First-principles data

Within r²SCAN with independent particles and HSE06's gap, at 589 nm, LaMgZnNbN4 (I-4) is found to have an optical birefringence at λ = 589 nm (provided ħω is below the direct bandgap) of 0.073 and a refractive index n at 589 nm (below the direct band gap) of 2.71.